First-principles data

GGA-PBEsol gives the (101) surface plane of HoCuAs₂ (P4/nmm) (thickness t = 3.6 Å) a surface energy per unit area of 1.04 J/m^2.
vdW-DF2 gives the (10-10) surface of Y6FeSn2 (P-62m) (7.0 Å film) a net spin moment of 0.02 μ_B/atom.
r²SCAN predicts that Ge at the Al position (GeAl) (next to 4 Ag and 8 Al) in NiAgAl₃ (I4mm) (1 in every 15 substituted) has a length of lattice vector a of 2.787 Å, a cell length c of 18.86 Å, a mean dopant-site bond length (CN = 12) of 2.900 Å and a relative change in volume per atom of 0.916 %.
GGA-PBEsol predicts that the (100) surface plane of HfO₂ (Pmn2₁) (thickness t = 5.1 Å) has an EA of 2.42 eV. Measurements on HfO2 (phase not stated) find an electron affinity of 2.5 eV.
r²SCAN predicts that Ta₂WCo₉ (P4/mmm) has a density of electronic states g(E) within roughly 0.4 eV on either side of the Fermi level of 0.760 states/eV per atom.
SevenNet-0 (machine-learned potential) gives La at the Ta position (LaTa) in TaMoN (P4/nmm) (1 in every 8 substituted) a substitutional energy of 1.33 eV.
HSE12 gives the (100) surface of ScSeS (P-1) (3.7 Å film) a theoretical E_gap of 1.78 eV.
MACE-MPA-0 (machine-learned potential) gives TaNb₂VN₄ (P6̄m2) a frequency of the lowest Γ-point optical mode (negative values denote imaginary frequencies) of 99.87 cm-1.
r²SCAN predicts that the (112̄0) surface plane of RuNi₂Cu (R3m) (thickness t = 6.4 Å) has a theoretical E_gap of 0.00 eV.
MVS gives the (100) surface plane of RuNiCuAl₂ (I4mm) (thickness t = 8.9 Å) a work function φ of 4.00 eV.
r²SCAN gives In3Al2AsSb4 (C2) a length of lattice vector a of 6.303 Å, a b-axis length of 31.55 Å and a cell length c of 4.447 Å.
WC predicts that Co substituting for Mn (next to 2 Fe and 6 Mn) in Mn3Fe4 (Fmm2) (16.7% Co) (remark: doubtful) has a density of electronic states g(E) within roughly 0.4 eV on either side of the Fermi level of 1.109 states/eV per atom, a spin polarization P close to the Fermi level of 40.16 %, a net magnetic moment of the simulation cell (spin only) of 24.19 μB and a largest atomic spin magnetic moment of 2.373 μB.
r2SCAN+SOC gives S at the Se position (SSe) (site 2 of 2) in 4Hb-TaSe₂ (P6₃/mmc) (1 in every 32 substituted) (remark: doubtful: the cells may differ in a second way, such as a distortion that only some of them made, so their differences needn't come from the stated change) a density of electronic states g(E) within roughly 0.4 eV on either side of the Fermi level of 0.486 states/eV per atom.
r²SCAN gives neutral interstitial O (Oᵢ) in MoIr₂Al₈ (Immm) (periodic cell with 44 atoms) a density of electronic states g(E) within roughly 0.4 eV on either side of the Fermi level of 0.228 states/eV per atom.
GGA-PBEsol gives a neutral Si vacancy (site 4 of 5) in Ge4Si5C3 (P3m1) (48-atom cell, from the pure elements) (remark: doubtful: a label or description may not fit the structure that was computed) an energy of formation of -2.11 eV.
GGA-PBEsol gives the (010) surface plane of Mn₃Ga₂Al (Cmmm) (thickness t = 11.4 Å) a work function φ of 4.53 eV.